Relaxed structures from a DFT study of O on C's site at the single Shockley stacking fault (3,1) on (0001) in SiC (P63mc); 4H polytype

They can include metastable forms, forms that only their symmetry keeps from distorting, and reference structures, such as a clean host or a free molecule. Many lattices were held, and may come from another functional. Learned potentials proposed many of the starting structures, and made any amorphous part.

A periodic cell with the fault and a point defect at one site (143 C, 1 O and 144 Si atoms), relaxed in r2SCAN:
288
Lattice="9.2277 -5.3276 0 0 10.6552 0 -1.538 -0.8879 30.2142" pbc="T T T"
Si 7.675 -2.656 -0.001
Si 3.061 0.007 0
Si 6.137 0.009 -0.001
Si 9.213 0.007 0
Si 1.524 2.671 0
Si 4.599 2.671 0
Si 7.676 2.671 0
Si 3.06 5.334 -0.001
Si 6.137 5.335 -0.001
Si 9.213 5.335 0
Si 1.523 7.998 0
Si 4.599 7.999 -0.001
C 4.591 -2.652 1.892
C 7.668 -2.652 1.892
C -0.022 0.011 1.893
C 3.054 0.012 1.893
C 6.129 0.015 1.892
C 1.516 2.674 1.894
C 4.591 2.676 1.893
C 7.668 2.676 1.894
C -0.023 5.339 1.893
C 3.051 5.337 1.892
C 6.129 5.339 1.892
C 1.516 8.003 1.893
Si 7.666 -4.428 2.515
Si 3.052 -1.763 2.517
Si 6.128 -1.76 2.512
Si 1.515 0.899 2.517
Si 4.589 0.901 2.518
Si 7.667 0.901 2.519
Si -0.023 3.564 2.516
Si 3.052 3.562 2.518
Si 6.128 3.564 2.516
Si 1.513 6.228 2.518
Si 4.587 6.226 2.512
Si -0.022 8.892 2.518
C 7.657 -4.423 4.401
C 3.043 -1.758 4.404
C 6.121 -1.752 4.396
C 1.508 0.902 4.405
C 4.581 0.906 4.407
C 7.661 0.906 4.407
C -0.029 3.569 4.403
C 3.045 3.565 4.407
C 6.121 3.566 4.403
C 1.504 6.233 4.407
C 4.577 6.229 4.396
C -0.029 8.897 4.405
Si 6.11 -3.529 5.014
Si 1.504 -0.87 5.042
Si 4.58 -0.869 5.032
Si 7.66 -0.87 5.034
Si -0.029 1.793 5.032
Si 3.039 1.79 5.044
Si 6.12 1.791 5.036
Si 1.508 4.458 5.036
Si 4.582 4.454 5.034
Si 7.659 4.454 5.032
Si -0.032 7.126 5.044
Si 3.041 7.122 5.032
C 6.091 -3.518 6.89
C 1.499 -0.867 6.94
C 4.571 -0.864 6.924
C 7.657 -0.866 6.93
C -0.039 1.796 6.923
C 3.028 1.79 6.944
C 6.115 1.791 6.929
C 1.505 4.462 6.929
C 4.577 4.455 6.93
C 7.651 4.461 6.923
C -0.037 7.137 6.944
C 3.033 7.126 6.924
Si 7.624 -4.403 7.498
Si 6.109 -1.75 7.536
Si -0.03 3.57 7.549
Si 6.12 3.566 7.549
Si 4.569 6.239 7.536
Si 3.038 -1.755 7.557
Si 1.482 0.899 7.582
Si 4.573 0.907 7.555
Si 7.656 0.911 7.558
Si 3.038 3.567 7.558
Si 1.5 6.239 7.555
Si -0.039 8.921 7.582
C 7.564 -4.368 9.335
C 3.041 -1.757 9.45
C 6.104 -1.737 9.422
C 4.572 0.907 9.442
C -0.024 3.568 9.437
C 3.039 3.561 9.45
C 6.125 3.563 9.437
C 1.499 6.241 9.441
C 4.555 6.236 9.422
C 1.46 0.891 9.493
C 7.663 0.914 9.45
C -0.043 8.945 9.493
Si 7.639 -2.62 10.025
Si 6.088 5.348 10.026
Si 4.585 -2.648 10.063
Si 3.037 0.015 10.087
Si 6.122 0.028 10.067
Si -0.206 0.118 10.111
Si 1.506 2.659 10.087
Si 4.59 2.677 10.071
Si 7.677 2.693 10.087
Si -0.024 5.341 10.071
Si 3.036 5.338 10.067
Si 1.505 8.016 10.087
C 7.682 -2.627 11.917
C 6.116 5.316 11.917
C 4.635 -2.677 11.957
C 3.167 -0.018 11.978
C 6.188 0.016 11.963
C 1.529 2.588 11.989
C 4.638 2.655 11.967
C 7.75 2.708 11.989
C 0.019 5.311 11.967
C 3.08 5.287 11.962
C 1.598 7.921 11.977
Si 7.702 -4.447 12.357
O 0.556 -0.321 12.393
Si 3.118 -1.801 12.596
Si 6.167 -1.77 12.576
Si 4.673 0.888 12.596
Si 7.727 0.889 12.598
Si 0.001 3.528 12.586
Si 3.093 3.518 12.598
Si 6.173 3.563 12.586
Si 1.567 6.164 12.596
Si 4.616 6.199 12.576
Si 1.709 0.841 12.698
Si 0.126 8.754 12.697
C 7.764 -4.483 14.353
C 3.111 -1.796 14.483
C 6.185 -1.794 14.463
C 1.614 0.879 14.541
C 4.658 0.875 14.487
C 7.724 0.87 14.485
C 0.024 3.531 14.472
C 3.109 3.53 14.485
C 6.182 3.541 14.472
C 1.571 6.183 14.487
C 4.646 6.196 14.463
C 0.045 8.817 14.541
Si 6.211 -3.586 15.044
Si 1.584 -0.915 15.135
Si 4.652 -0.907 15.104
Si 7.718 -0.909 15.101
Si 0.036 1.749 15.076
Si 3.135 1.768 15.142
Si 6.19 1.765 15.107
Si 1.567 4.411 15.107
Si 4.646 4.426 15.101
Si 7.731 4.421 15.076
Si 0.036 7.056 15.142
Si 3.111 7.079 15.104
C 6.195 -3.576 16.954
C 1.574 -0.909 17.011
C 4.647 -0.905 16.991
C 7.718 -0.907 16.989
C 0.027 1.753 16.975
C 3.119 1.762 17.016
C 6.185 1.764 16.994
C 1.565 4.417 16.994
C 4.644 4.424 16.989
C 7.723 4.428 16.975
C 0.033 7.074 17.016
C 3.108 7.083 16.991
Si 4.652 -2.686 17.606
Si 7.719 -2.685 17.61
Si 0.029 -0.016 17.619
Si 3.111 -0.018 17.633
Si 6.183 -0.015 17.622
Si 1.565 2.642 17.621
Si 4.65 2.653 17.633
Si 7.722 2.651 17.621
Si 0.027 5.301 17.633
Si 3.105 5.308 17.622
Si 6.185 5.313 17.61
Si 1.571 7.969 17.633
C 4.641 -2.68 19.505
C 7.712 -2.678 19.507
C 0.023 -0.013 19.513
C 3.102 -0.014 19.521
C 6.176 -0.011 19.515
C 1.559 2.648 19.514
C 4.64 2.654 19.521
C 7.714 2.654 19.514
C 0.022 5.31 19.521
C 3.098 5.313 19.514
C 6.176 5.316 19.507
C 1.563 7.976 19.521
Si 6.175 -3.565 20.14
Si 1.56 -0.9 20.145
Si 4.639 -0.903 20.143
Si 7.71 -0.903 20.144
Si 0.02 1.763 20.143
Si 3.099 1.764 20.146
Si 6.176 1.765 20.146
Si 1.56 4.425 20.146
Si 4.638 4.43 20.144
Si 7.711 4.429 20.143
Si 0.022 7.09 20.145
Si 3.101 7.09 20.143
C 6.166 -3.56 22.034
C 1.552 -0.896 22.037
C 4.629 -0.897 22.036
C 7.703 -0.897 22.037
C 0.014 1.768 22.036
C 3.09 1.768 22.038
C 6.167 1.767 22.038
C 1.553 4.431 22.038
C 4.629 4.433 22.037
C 7.704 4.432 22.036
C 0.014 7.095 22.038
C 3.092 7.096 22.036
Si 4.628 -2.672 22.661
Si 7.702 -2.672 22.661
Si 0.013 -0.007 22.661
Si 3.089 -0.008 22.661
Si 6.165 -0.008 22.661
Si 1.551 2.656 22.662
Si 4.627 2.657 22.661
Si 7.703 2.657 22.662
Si 0.013 5.319 22.661
Si 3.09 5.321 22.661
Si 6.165 5.321 22.661
Si 1.551 7.984 22.66
C 4.62 -2.667 24.548
C 7.695 -2.667 24.548
C 0.005 -0.003 24.548
C 3.082 -0.003 24.548
C 6.157 -0.003 24.548
C 1.543 2.66 24.548
C 4.619 2.661 24.548
C 7.695 2.661 24.548
C 0.005 5.324 24.548
C 3.081 5.325 24.548
C 6.157 5.325 24.548
C 1.544 7.988 24.547
Si 7.694 -4.442 25.179
Si 3.08 -1.778 25.179
Si 6.156 -1.778 25.179
Si 1.542 0.885 25.179
Si 4.618 0.886 25.179
Si 7.694 0.886 25.179
Si 0.004 3.549 25.179
Si 3.08 3.549 25.179
Si 6.156 3.55 25.179
Si 1.542 6.213 25.179
Si 4.618 6.213 25.18
Si 0.004 8.877 25.179
C 7.685 -4.438 27.073
C 3.072 -1.774 27.072
C 6.148 -1.774 27.073
C 1.534 0.89 27.072
C 4.61 0.89 27.072
C 7.685 0.89 27.072
C -0.004 3.553 27.072
C 3.071 3.554 27.072
C 6.148 3.554 27.072
C 1.534 6.217 27.072
C 4.609 6.217 27.073
C -0.004 8.881 27.072
Si 4.608 -2.661 27.696
Si 7.684 -2.661 27.696
Si -0.005 0.002 27.696
Si 3.07 0.003 27.696
Si 6.146 0.003 27.696
Si 1.532 2.666 27.696
Si 4.608 2.666 27.696
Si 7.684 2.666 27.696
Si -0.006 5.33 27.696
Si 3.07 5.33 27.696
Si 6.146 5.33 27.696
Si 1.532 7.994 27.696
C 4.6 -2.657 29.583
C 7.677 -2.657 29.583
C -0.013 0.006 29.583
C 3.063 0.007 29.583
C 6.139 0.007 29.583
C 1.525 2.67 29.583
C 4.601 2.67 29.583
C 7.677 2.67 29.583
C -0.014 5.334 29.582
C 3.062 5.334 29.583
C 6.139 5.334 29.583
C 1.525 7.998 29.583

A periodic cell with the fault and a point defect at one site (143 C, 1 O and 144 Si atoms), relaxed in r2SCAN:
288
Lattice="9.2277 -5.3276 0 0 10.6552 0 -1.538 -0.8879 30.2142" pbc="T T T"
Si 4.61 -2.655 0
Si 7.688 -2.661 0.001
Si 6.144 0.002 0
Si 4.62 2.667 0.001
Si 7.698 2.672 0
Si 0.006 5.319 0
Si 3.074 5.319 -0.001
Si 6.164 5.33 0
Si 1.54 7.987 0.001
Si 3.122 -0.025 0.066
Si 1.54 2.715 0.067
Si 9.187 5.303 0.066
C 4.614 -2.663 1.895
C 7.692 -2.663 1.899
C -0.009 -0.006 1.935
C 3.09 -0.006 1.935
C 6.153 0.003 1.895
C 1.54 2.678 1.935
C 4.615 2.665 1.899
C 7.694 2.665 1.895
C 0.001 5.327 1.895
C 3.079 5.327 1.894
C 6.155 5.33 1.895
C 1.54 7.993 1.899
Si 7.683 -4.437 2.538
Si 3.081 -1.784 2.538
Si 6.152 -1.774 2.521
Si 1.54 0.889 2.548
Si 4.625 0.89 2.539
Si 7.692 0.889 2.519
Si -0.004 3.56 2.538
Si 3.084 3.56 2.539
Si 6.156 3.554 2.521
Si 1.54 6.214 2.521
Si 4.616 6.217 2.519
Si -0.001 8.872 2.538
C 7.688 -4.436 4.419
C 3.076 -1.779 4.419
C 6.151 -1.774 4.409
C 1.539 0.889 4.428
C 4.618 0.891 4.419
C 7.691 0.889 4.408
C -0.003 3.554 4.419
C 3.081 3.554 4.42
C 6.155 3.554 4.409
C 1.539 6.215 4.409
C 4.615 6.217 4.408
C 0.002 8.876 4.419
Si 6.15 -3.549 5.045
Si 1.539 -0.89 5.05
Si 4.615 -0.887 5.045
Si 7.688 -0.885 5.045
Si -0.001 1.778 5.05
Si 3.079 1.778 5.05
Si 6.156 1.779 5.045
Si 1.539 4.441 5.045
Si 4.618 4.442 5.045
Si 7.691 4.441 5.044
Si 0.001 7.101 5.045
Si 3.077 7.101 5.045
C 6.15 -3.55 6.936
C 1.538 -0.888 6.939
C 4.613 -0.887 6.935
C 7.688 -0.886 6.935
C -0.001 1.778 6.938
C 3.077 1.777 6.938
C 6.153 1.778 6.935
C 1.538 4.44 6.935
C 4.615 4.442 6.935
C 7.69 4.441 6.935
C 0 7.103 6.935
C 3.076 7.102 6.935
Si 7.689 -4.438 7.559
Si 3.076 -1.776 7.559
Si 6.151 -1.774 7.559
Si 1.538 0.889 7.559
Si 4.615 0.889 7.559
Si 7.69 0.889 7.559
Si -0.001 3.554 7.559
Si 3.077 3.553 7.559
Si 6.152 3.553 7.559
Si 1.538 6.216 7.559
Si 4.614 6.217 7.559
Si -0.001 8.879 7.559
C 7.688 -4.439 9.443
C 3.075 -1.775 9.443
C 6.151 -1.775 9.443
C 1.537 0.889 9.443
C 4.614 0.889 9.443
C 7.689 0.889 9.444
C -0.001 3.554 9.443
C 3.075 3.553 9.443
C 6.151 3.553 9.443
C 1.537 6.217 9.443
C 4.613 6.217 9.444
C -0.001 8.88 9.443
Si 4.613 -2.663 10.074
Si 7.689 -2.663 10.073
Si -0.001 0.001 10.073
Si 3.075 0.001 10.073
Si 6.151 0.001 10.074
Si 1.537 2.665 10.073
Si 4.613 2.665 10.073
Si 7.689 2.665 10.074
Si -0.001 5.329 10.074
Si 3.075 5.329 10.074
Si 6.151 5.329 10.073
Si 1.537 7.993 10.073
C 4.613 -2.663 11.964
C 7.689 -2.663 11.964
C -0.001 0.001 11.963
C 3.075 0.001 11.963
C 6.151 0.001 11.964
C 1.537 2.665 11.963
C 4.613 2.665 11.963
C 7.689 2.665 11.964
C -0.001 5.329 11.964
C 3.075 5.329 11.964
C 6.151 5.328 11.964
C 1.537 7.993 11.963
Si 7.689 -4.439 12.587
Si 3.075 -1.775 12.587
Si 6.151 -1.775 12.587
Si 1.537 0.889 12.586
Si 4.613 0.889 12.587
Si 7.689 0.889 12.587
Si -0.001 3.553 12.587
Si 3.075 3.553 12.587
Si 6.151 3.553 12.587
Si 1.537 6.217 12.587
Si 4.613 6.216 12.587
Si -0.001 8.88 12.587
C 7.689 -4.439 14.472
C 3.075 -1.775 14.472
C 6.151 -1.776 14.472
C 1.537 0.888 14.471
C 4.613 0.888 14.472
C 7.689 0.888 14.472
C -0.001 3.552 14.472
C 3.075 3.552 14.471
C 6.151 3.552 14.471
C 1.537 6.216 14.472
C 4.613 6.216 14.472
C -0.001 8.88 14.472
Si 6.151 -3.551 15.097
Si 1.537 -0.887 15.096
Si 4.613 -0.888 15.097
Si 7.689 -0.887 15.097
Si 0 1.776 15.096
Si 3.075 1.776 15.096
Si 6.151 1.776 15.097
Si 1.537 4.44 15.097
Si 4.613 4.44 15.097
Si 7.689 4.44 15.097
Si -0.001 7.104 15.097
Si 3.075 7.104 15.097
C 6.151 -3.552 16.982
C 1.537 -0.888 16.981
C 4.613 -0.888 16.981
C 7.689 -0.888 16.982
C -0.001 1.776 16.982
C 3.075 1.776 16.981
C 6.151 1.776 16.982
C 1.537 4.44 16.981
C 4.613 4.44 16.981
C 7.689 4.439 16.982
C -0.001 7.103 16.982
C 3.075 7.103 16.982
Si 4.613 -2.664 17.612
Si 7.689 -2.664 17.611
Si -0.001 0 17.61
Si 3.076 0 17.611
Si 6.151 0 17.611
Si 1.538 2.664 17.611
Si 4.613 2.664 17.611
Si 7.689 2.663 17.612
Si -0.001 5.328 17.612
Si 3.075 5.328 17.611
Si 6.151 5.328 17.612
Si 1.537 7.991 17.611
C 4.614 -2.665 19.502
C 7.689 -2.664 19.501
C 0 -0.001 19.499
C 3.077 0 19.502
C 6.152 0 19.501
C 1.538 2.664 19.501
C 4.613 2.663 19.501
C 7.689 2.662 19.502
C 0 5.328 19.502
C 3.076 5.327 19.501
C 6.15 5.327 19.502
C 1.538 7.99 19.501
Si 6.152 -3.552 20.132
Si 1.539 -0.889 20.127
Si 4.615 -0.889 20.13
Si 7.69 -0.887 20.13
Si 0 1.776 20.127
Si 3.076 1.776 20.131
Si 6.15 1.775 20.13
Si 1.538 4.441 20.13
Si 4.612 4.438 20.13
Si 7.689 4.439 20.128
Si 0 7.103 20.131
Si 3.077 7.102 20.13
C 6.153 -3.553 22.023
C 1.54 -0.889 22.015
C 4.617 -0.891 22.021
C 7.691 -0.885 22.021
C 0 1.777 22.015
C 3.075 1.775 22.023
C 6.148 1.774 22.021
C 1.538 4.443 22.021
C 4.611 4.437 22.021
C 7.689 4.438 22.015
C 0 7.104 22.023
C 3.08 7.101 22.021
Si 4.616 -2.665 22.649
Si 7.693 -2.66 22.641
Si 0.001 0 22.631
Si 3.079 -0.005 22.641
Si 6.152 0 22.648
Si 1.536 2.667 22.641
Si 4.612 2.662 22.65
Si 7.685 2.663 22.641
Si 0 5.329 22.65
Si 3.076 5.327 22.648
Si 6.15 5.323 22.641
Si 1.543 7.991 22.641
C 4.618 -2.666 24.541
C 7.694 -2.657 24.524
C 0.001 -0.001 24.512
C 3.082 -0.007 24.524
C 6.153 0 24.538
C 1.536 2.671 24.524
C 4.612 2.662 24.541
C 7.683 2.662 24.524
C 0.001 5.331 24.541
C 3.077 5.327 24.538
C 6.148 5.321 24.524
C 1.547 7.989 24.524
Si 7.683 -4.435 25.134
Si 1.547 0.892 25.134
Si 0.001 8.869 25.134
Si 3.078 -1.777 25.163
Si 6.156 -1.777 25.168
Si 4.613 0.885 25.168
Si 7.69 0.891 25.168
Si 0.001 3.552 25.163
Si 3.073 3.551 25.169
Si 6.152 3.551 25.163
Si 1.54 6.218 25.168
Si 4.617 6.213 25.168
C 7.673 -4.429 27.011
C 1.56 0.899 27.011
C 0.002 8.857 27.01
C 3.075 -1.774 27.066
C 6.157 -1.776 27.069
C 4.614 0.885 27.068
C 7.69 0.891 27.068
C 0.002 3.548 27.066
C 3.074 3.552 27.069
C 6.156 3.553 27.066
C 1.541 6.219 27.069
C 4.617 6.212 27.068
Si 0.002 -0.001 27.518
Si 4.617 -2.665 27.686
Si 7.693 -2.678 27.68
Si 3.065 0.006 27.68
Si 6.154 0 27.687
Si 1.538 2.649 27.68
Si 4.614 2.663 27.686
Si 7.703 2.672 27.68
Si 0.002 5.329 27.686
Si 3.078 5.328 27.687
Si 6.167 5.334 27.68
Si 1.528 8 27.68
C 4.613 -2.662 29.58
C 7.702 -2.692 29.583
C 3.048 0.007 29.583
C 6.154 0 29.581
C 1.53 2.635 29.583
C 4.619 2.666 29.58
C 7.712 2.688 29.583
C 0.002 5.325 29.58
C 3.078 5.328 29.581
C 6.185 5.334 29.583
C 1.52 8.015 29.583
O 0.003 0.002 30.089

A periodic cell with the fault and a point defect at one site (143 C, 1 O and 144 Si atoms), relaxed in r2SCAN:
288
Lattice="9.2277 -5.3276 0 0 10.6552 0 -1.538 -0.8879 30.2142" pbc="T T T"
Si 4.602 -2.658 0.002
Si 7.681 -2.689 0
Si 6.159 -0.015 0
Si 7.676 2.645 0.008
Si -0.001 5.315 0.002
Si 3.067 5.342 0
Si 6.129 5.325 0.008
Si 1.512 7.996 0
Si 9.09 5.248 0.098
C 4.59 -2.671 1.893
C 7.67 -2.684 1.895
C 3.039 0.005 1.862
C 6.13 -0.015 1.894
C 1.524 2.63 1.862
C 7.665 2.64 1.9
C 4.599 2.655 1.888
C -0.018 5.31 1.893
C 3.052 5.316 1.894
C 6.119 5.319 1.9
C 1.511 7.985 1.895
C -0.068 -0.039 1.972
Si 7.647 -4.459 2.547
Si 3.049 -1.784 2.508
Si 6.132 -1.789 2.518
Si 1.492 0.861 2.511
Si 4.594 0.883 2.512
Si 7.669 0.87 2.522
Si -0.02 3.532 2.508
Si 3.061 3.537 2.512
Si 6.136 3.542 2.521
Si 1.516 6.205 2.518
Si 4.588 6.206 2.522
Si -0.038 8.852 2.548
C 7.661 -4.445 4.428
C 3.055 -1.78 4.398
C 6.133 -1.787 4.406
C 1.519 0.877 4.405
C 4.593 0.878 4.4
C 7.672 0.873 4.41
C -0.014 3.536 4.398
C 3.057 3.539 4.4
C 6.133 3.541 4.408
C 1.518 6.205 4.406
C 4.592 6.208 4.41
C -0.019 8.857 4.428
Si 6.128 -3.559 5.048
Si 1.518 -0.898 5.039
Si 4.595 -0.897 5.033
Si 7.673 -0.903 5.035
Si -0.019 1.764 5.039
Si 3.056 1.764 5.035
Si 6.133 1.765 5.036
Si 1.521 4.428 5.033
Si 4.595 4.43 5.036
Si 7.671 4.429 5.044
Si -0.018 7.087 5.048
Si 3.055 7.097 5.035
C 6.132 -3.559 6.938
C 1.523 -0.896 6.933
C 4.598 -0.896 6.929
C 7.675 -0.899 6.93
C -0.015 1.767 6.933
C 3.061 1.768 6.93
C 6.136 1.766 6.93
C 1.523 4.43 6.928
C 4.597 4.431 6.93
C 7.673 4.43 6.936
C -0.016 7.091 6.938
C 3.059 7.097 6.93
Si 7.674 -4.447 7.556
Si 3.061 -1.783 7.555
Si 6.136 -1.783 7.556
Si 1.524 0.88 7.555
Si 4.599 0.88 7.554
Si 7.674 0.877 7.556
Si -0.014 3.543 7.555
Si 3.061 3.543 7.554
Si 6.136 3.543 7.555
Si 1.523 6.206 7.556
Si 4.596 6.208 7.556
Si -0.015 8.87 7.556
C 7.678 -4.446 9.444
C 3.065 -1.782 9.443
C 6.14 -1.781 9.443
C 1.527 0.882 9.443
C 4.602 0.881 9.442
C 7.677 0.881 9.444
C -0.011 3.545 9.443
C 3.064 3.545 9.442
C 6.14 3.545 9.443
C 1.527 6.208 9.443
C 4.601 6.209 9.444
C -0.011 8.873 9.444
Si 4.603 -2.67 10.073
Si 7.679 -2.669 10.073
Si -0.011 -0.006 10.073
Si 3.065 -0.006 10.073
Si 6.14 -0.006 10.074
Si 1.527 2.658 10.073
Si 4.602 2.657 10.073
Si 7.679 2.658 10.073
Si -0.011 5.321 10.073
Si 3.065 5.321 10.074
Si 6.141 5.321 10.073
Si 1.528 7.985 10.073
C 4.607 -2.668 11.967
C 7.683 -2.667 11.967
C -0.007 -0.004 11.967
C 3.069 -0.004 11.967
C 6.144 -0.004 11.968
C 1.531 2.66 11.967
C 4.606 2.66 11.967
C 7.683 2.66 11.967
C -0.007 5.324 11.967
C 3.069 5.323 11.968
C 6.145 5.324 11.967
C 1.531 7.987 11.967
Si 7.683 -4.443 12.59
Si 3.07 -1.779 12.59
Si 6.145 -1.779 12.59
Si 1.532 0.884 12.59
Si 4.607 0.884 12.591
Si 7.683 0.885 12.59
Si -0.007 3.548 12.59
Si 3.069 3.548 12.591
Si 6.145 3.548 12.59
Si 1.531 6.212 12.59
Si 4.607 6.212 12.59
Si -0.007 8.876 12.59
C 7.687 -4.441 14.479
C 3.073 -1.777 14.479
C 6.149 -1.777 14.479
C 1.535 0.887 14.479
C 4.611 0.887 14.479
C 7.687 0.887 14.479
C -0.003 3.55 14.479
C 3.073 3.55 14.479
C 6.149 3.55 14.478
C 1.535 6.214 14.479
C 4.611 6.214 14.479
C -0.003 8.878 14.479
Si 6.15 -3.553 15.104
Si 1.536 -0.889 15.103
Si 4.612 -0.889 15.104
Si 7.688 -0.889 15.103
Si -0.002 1.775 15.103
Si 3.074 1.775 15.104
Si 6.15 1.775 15.104
Si 1.536 4.439 15.104
Si 4.612 4.439 15.104
Si 7.688 4.439 15.103
Si -0.002 7.103 15.104
Si 3.074 7.103 15.103
C 6.154 -3.551 16.992
C 1.54 -0.887 16.992
C 4.616 -0.887 16.992
C 7.692 -0.887 16.992
C 0.002 1.777 16.992
C 3.078 1.777 16.992
C 6.154 1.777 16.992
C 1.54 4.441 16.992
C 4.616 4.441 16.992
C 7.692 4.441 16.992
C 0.002 7.105 16.992
C 3.078 7.105 16.992
Si 4.616 -2.663 17.622
Si 7.692 -2.662 17.622
Si 0.002 0.001 17.622
Si 3.078 0.002 17.621
Si 6.155 0.002 17.622
Si 1.54 2.666 17.621
Si 4.617 2.666 17.622
Si 7.692 2.666 17.622
Si 0.002 5.329 17.622
Si 3.079 5.33 17.622
Si 6.154 5.329 17.622
Si 1.54 7.993 17.622
C 4.621 -2.661 19.515
C 7.696 -2.66 19.515
C 0.006 0.004 19.515
C 3.083 0.004 19.515
C 6.159 0.004 19.515
C 1.545 2.668 19.515
C 4.621 2.668 19.515
C 7.697 2.668 19.516
C 0.006 5.332 19.515
C 3.083 5.332 19.515
C 6.159 5.332 19.516
C 1.544 7.995 19.515
Si 6.159 -3.548 20.144
Si 1.545 -0.884 20.143
Si 4.623 -0.884 20.142
Si 7.697 -0.884 20.144
Si 0.007 1.78 20.143
Si 3.084 1.781 20.142
Si 6.16 1.78 20.145
Si 1.545 4.446 20.142
Si 4.622 4.444 20.145
Si 7.697 4.444 20.144
Si 0.007 7.108 20.144
Si 3.083 7.108 20.144
C 6.163 -3.546 22.039
C 1.55 -0.881 22.036
C 4.628 -0.883 22.033
C 7.702 -0.883 22.038
C 0.011 1.783 22.036
C 3.088 1.783 22.034
C 6.164 1.783 22.039
C 1.549 4.45 22.033
C 4.626 4.447 22.039
C 7.701 4.446 22.039
C 0.01 7.111 22.039
C 3.086 7.112 22.038
Si 4.626 -2.657 22.661
Si 7.702 -2.659 22.663
Si 0.012 0.007 22.658
Si 3.092 0.005 22.653
Si 6.165 0.006 22.66
Si 1.55 2.675 22.653
Si 4.626 2.671 22.661
Si 7.702 2.672 22.665
Si 0.012 5.335 22.661
Si 3.087 5.336 22.66
Si 6.165 5.335 22.665
Si 1.548 8 22.663
C 4.628 -2.656 24.549
C 0.02 0.012 24.548
C 3.099 0.006 24.536
C 6.17 0.007 24.547
C 1.555 2.681 24.536
C 4.63 2.673 24.549
C 0.014 5.336 24.549
C 3.09 5.34 24.547
C 7.705 -2.659 24.554
C 7.706 2.675 24.557
C 6.169 5.336 24.557
C 1.55 8.002 24.554
Si 1.571 0.907 25.149
Si 7.709 -4.434 25.185
Si 3.092 -1.767 25.178
Si 6.166 -1.769 25.18
Si 4.634 0.896 25.176
Si 7.704 0.896 25.184
Si 0.015 3.561 25.178
Si 3.093 3.565 25.176
Si 6.166 3.56 25.188
Si 1.551 6.224 25.18
Si 4.628 6.224 25.184
Si 0.014 8.893 25.185
C 1.586 0.916 27.026
C 7.722 -4.44 27.101
C 3.09 -1.768 27.072
C 6.165 -1.773 27.073
C 4.637 0.896 27.068
C 7.703 0.899 27.076
C 0.014 3.56 27.072
C 3.095 3.568 27.067
C 6.166 3.56 27.08
C 1.547 6.226 27.073
C 4.63 6.222 27.076
C 0.016 8.908 27.101
Si 0.068 0.04 27.61
Si 4.627 -2.662 27.701
Si 7.7 -2.656 27.694
Si 3.105 0.012 27.687
Si 6.167 0.003 27.701
Si 1.563 2.684 27.687
Si 4.626 2.671 27.7
Si 7.696 2.672 27.72
Si 0.008 5.338 27.701
Si 3.086 5.339 27.701
Si 6.162 5.329 27.72
Si 1.55 7.997 27.694
O 0.448 0.26 29.348
C 4.609 -2.672 29.586
C 7.699 -2.696 29.577
C 3.103 0 29.577
C 6.149 -0.027 29.585
C 7.654 2.621 29.592
C 1.552 2.687 29.577
C 4.609 2.661 29.583
C -0.009 5.327 29.586
C 3.051 5.339 29.585
C 6.098 5.318 29.592
C 1.515 8.016 29.577
Si 1.587 -0.889 30.202
Si 0.024 1.819 30.202
Si 3.082 1.779 30.207
